With DFT-HSE06, we obtain for Rh on Al's site in alpha-Al2O3 [R-3c] (charge -2, spin 1, about C3 symmetry, nucleus: O with 4 Al at 1.80 to 2.08 Å, 4.25 Å from the atom with the most spin, mean of 3 alike) an a_iso(¹⁷O) of -1.84 MHz, an axial component of the ¹⁷O hyperfine tensor, (A∥ − A_iso)/2 of -0.27 MHz, a site spin magnetisation (Voronoi-cell integration) of 0.003 electrons and an integrated p spin density inside the atomic PAW sphere of 0.002 electrons.
Calculations on a freestanding 0.68-nm-thick (111)-oriented thin film of cubic Pt [#225] (3-atomic-layer slab, ordered F adsorption on the top side at a coverage of 7.5 × 10¹⁴ atoms/cm², conduction along [1-21] at 300 K) with DFT-PBEsol (remark: not checked against measurements) yield a width-normalized ballistic conductance at ΔEF = -0.2 eV of 14.1 G₀/nm, a width-normalized ballistic conductance at ΔEF = -0.1 eV of 14.9 G₀/nm, a width-normalized ballistic conductance at ΔEF = +0.1 eV of 12.3 G₀/nm and a width-normalized ballistic conductance at ΔEF = +0.2 eV of 10.9 G₀/nm.
With ωB97X-D3(BJ), we obtain for the gas-phase reaction Nb(N(CH3)2)5 + H → Nb(CH3NCH2)(N(CH3)2)4 + H2 a R_C–H (reacting bond in reactant 1) of 1.10 Å, a C–H Mayer bond order in the first reactant (reacting bond) of 0.96, a net charge on the Nb atom in reactant 1 by Hirshfeld partitioning of 0.85 e and a Hirshfeld charge of the reaction-site C atom in the first reactant of -0.08 e.
With PBEsol ΔSCF on HSE06 geometries, we obtain for a Zr atom (bonded to 7 O at 2.05 to 2.45 Å; 2.4 Å from the defect's centre; 4.2 Å into the orthorhombic Hf0.5Zr0.5O2 from the interface) at an O vacancy (charge +2; 3.0 Å into the orthorhombic Hf0.5Zr0.5O2 from the interface) in a stack of orthorhombic Hf0.5Zr0.5O2(100) film on an amorphous SiO2 substrate (remark: atoms' shifts narrowly missed their lab check; one small model of the interface; the alloy is an ordered stand-in) a Zr 3d CLS referenced to the mean line inside the orthorhombic Hf0.5Zr0.5O2 without the defect of 0.43 eV, a ground-state part of the Zr 3d core-level binding-energy shift vs. the average line in pristine orthorhombic Hf0.5Zr0.5O2 of 0.49 eV and a final-state contribution to the Zr 3d core-level shift relative to the average line inside defect-free orthorhombic Hf0.5Zr0.5O2 of -0.06 eV.